Simulation summary

compound, space group, system, theory, remark, result
Si₃H₈(ads) → SiH₃SiH₂SiH₂(ads) + H(ads) over F-precovered (12.3 per nm²) Ru/Si-terminated RuSi(110) of the CsCl type, -, periodic surface cell of 0.97 square nanometres, r2SCAN+rVV10//rev-vdW-DF2, the same calculation in rev-vdW-DF2 missed its lab check on clean surfaces' barriers; the layer has a lower arrangement that the search missed; the surface itself rearranges; counts from the reactant's rearranged layer; may include a further rebuilding of the surface, energy of the transition state relative to the gas-phase reactant -0.95 eV
gas-phase reaction SnCl2(NMe2)2 → SnCl(NMe2)2 + Cl, -, -, a collision-limit estimate on CCSD(T)//PBE0-D3(BJ), not checked against measurements; the program warned about an electronic state, log10 of an upper bound on the high-pressure rate constant in s⁻¹ (200 °C) -21.4; log10 of an upper bound on the high-pressure rate constant in s⁻¹ (300 °C) -14.5; log10 of an upper bound on the high-pressure rate constant in s⁻¹ (400 °C) -9.7
an intermediate of the gas-phase ligand exchange Rh(C2H4)2(acac) + GeH4 → RhH(C2H4)2 + GeH3OC(CH3)(CHC(CH3)(O)), -, "singlet, whose only reacting bonds are the old Rh-O and the new Rh-H; acac: acetylacetonate", PBE0-D3(BJ)//ωB97X-D3(BJ), not checked against measurements, enthalpy at 298 K relative to the separated reactants 0.0 kJ/mol
F-terminated m-ZrO₂(1̄11) (18.0 F nm⁻²), -, "reaction Zr(OCH3)* + F* + CH3OH(g) → Zr(OCH3)2* + HF(g) at a top Zr atom (originally bonded to 6 F; already out on the surface, 6.4 Å from its lattice site), restructured surface, 1.33 nm² supercell", r2SCAN+rVV10, "not checked against measurements; includes a rearrangement of the surface; the surface has many rebuilt forms, and lower ones may exist; the surface is metastable, as it has a lower form", reaction energy of the ligand's uptake -0.02 eV
reaction of the OH⁻ anion with SiF₃–Ge(SiH₃)₃ (model compound for SiGe) that cleaves the Si–Ge linkage in water, -, "1 M etchant, 3 more waters treated explicitly, associative channel", ωB97M-V/SMD//B3LYP-D4, "this method missed its lab check; in ωB97M-V/SMD it lies below a neighboring minimum, so is no barrier from that side", "Gibbs energy of the fourth transition state relative to the separated reactants (H transfer, 25 °C) -64.5 kJ/mol; Gibbs energy of the fifth transition state relative to the separated reactants (H transfer, 25 °C) -62.3 kJ/mol"
"one Se atom on free-standing monolayer 1H-MoS2 with two S vacancies, one in each face and as close as they can be", -, where it lands, r2SCAN+rVV10, -, distance from the sheet's mid-plane 1.80 Å; Bader charge of Se -0.46 e; magnetic moment in the PAW sphere of Se 0.00 μB; shortest distance from the guest Se to the sheet's Mo 2.50 Å; largest displacement of an atom of the sheet 0.18 Å; net spin moment 0.00 μB
hydroxylated (1̄11) face of monoclinic-phase HfO₂ with singly coordinated OH at 2.3 nm⁻² and bridging OH at 2.3 nm⁻², -, "band of the O-H stretch of hydrogen-bonded OH bonded to two Hf (the higher in wavenumber of 2 such; one mode per cell) at the reacting site after the step O-H* + Si(nPr)Cl3 → O-Si(nPr)Cl2* + HCl, slab model with a cell area of 1.3 nm²", PBEsol, the product may have lower forms, mean length of the stretching bonds 1.005 Å
gaseous HfH, -, name: hafnium monohydride, binary-encounter-Bethe (BEB) theory on G0W0 levels//ωB97X-D3(BJ), not checked against measurements, "electron-impact ionization rate coefficient (Maxwellian electrons, kT = 2 eV) 2.1e-15 m³/s; electron-impact ionization rate coefficient (Maxwellian electrons, kT = 3 eV) 8.9e-15 m³/s; electron-impact ionization rate coefficient (Maxwellian electrons, kT = 5 eV) 3.2e-14 m³/s; electron-impact ionization rate coefficient (Maxwellian electrons, kT = 10 eV) 9.7e-14 m³/s"
AlP (F-43m) with Mg on 6.25% of the Al sites (1.5×10²¹ cm⁻³), -, "periodic array of neutral dopants, at the undoped r2SCAN lattice, no spin-orbit coupling", TASK on r2SCAN geometries, not checked against measurements, shift on doping of the lowest level into which the valence band edge splits -0.540 eV; spectral weight of the lowest level into which the valence band edge splits 8 %; shift on doping of the second-lowest level into which the valence band edge splits 0.122 eV; spectral weight of the second-lowest level into which the valence band edge splits 90 %
"a 3-atom Ni cluster on TiN(111), with a full layer of F in the places of the next N", -, "lowest form found, unreacted with the surface", RPBE, the same calculation in r2SCAN+rVV10 missed its lab check; rests on an intact structure that is metastable against reacting with the surface; an idealized termination, binding energy per atom against isolated adatoms (positive if bound) 0.86 eV; energy to detach one atom as an isolated adatom 1.61 eV; energy per atom relative to the bulk metal 2.46 eV; binding energy per atom against free atoms (positive if bound) 1.68 eV
HfO₂/SiO₂ on a (001)-oriented silicon substrate, -, Si atom (bonded to 3 Si at 2.31 to 2.33 Å and 1 Sb at 2.54 Å; bonded to the added Sb; 2.1 Å into the Si from the Si/SiO2 interface at the channel's upper face) at a Si dangling bond (backed by two Si and one O) with Sb in place of the Si (charge 0; 0.3 Å into the Si from the Si/SiO2 interface at the channel's upper face) in a stack, HSE06 ΔSCF, atoms' shifts narrowly missed their lab check; one small model of the interface; the frozen core made Si's shifts 12% too large in test molecules, core-level Si 2p binding-energy shift (relative to the same atom without the defect) 0.09 eV
Nb in place of one Rh atom 4.3 Å below the Al/Rh-terminated RhAl(110) surface, -, -, rev-vdW-DF2, -, height of Nb above the clean surface's top atoms -4.26 Å; displacement of Nb from the lattice site 0.07 Å; distance from Nb to the nearest Al 2.66 Å; distance from Nb to the nearest Rh 2.94 Å; Bader charge of Nb -0.19 e; largest displacement of a host atom 0.14 Å
amorphous Ga₂O₃ (a-Ga₂O₃), -, "Ga atom (bonded to 4 O; 2.76 Å from the defect) at an O vacancy (charge 0; the missing O was bonded to 3 Ga; nearest metals Ga at 1.4 Å, Ga at 1.8 Å, Ga at 2.2 Å, Ga at 2.8 Å and Ga at 3.0 Å)", r2SCAN, not checked against measurements; a learned potential made the glass; with the core hole its sign may differ, initial-state Ga 1s binding-energy shift (relative to its element's mean in the defect-free film) 0.37 eV; initial-state Ga 1s binding-energy shift (relative to the same atom without the defect) 0.15 eV
gas-phase dissociative electron attachment e⁻ + Pt(OH)(Me-amd) → Pt(Me-amd)⁻ (rearranged) + OH, -, "Me-amd: N,N'-dimethylacetamidinato", PBE0-D3(BJ)//ωB97X-D3(BJ), not checked against measurements, thermochemical threshold energy at 0 K 2.35 eV
gaseous Mo(C6H6)2, -, name: bis(benzene)molybdenum, binary-encounter-Bethe (BEB) theory on G0W0 levels//ωB97X-D3(BJ), not checked against measurements, peak total electron-impact ionization cross section 39.6 Å²; electron energy at the peak of the ionization cross section 66 eV
W₂N, I4₁/amd, -, r2SCAN, not checked against measurements, bulk ballistic conductance per area at 300 K (along [110]) 0.869 ×10¹⁵ S/m²